DFT results

CuMgVO4 (Cmcm), O vacancy, site 8g at 0.25 0.02 0.25, in the growth that favours it most | r2SCAN with HSE06 band edges (remark: further charges may be stable) | E$_{form}$ (E$_{F}$ at midgap): 3.22 eV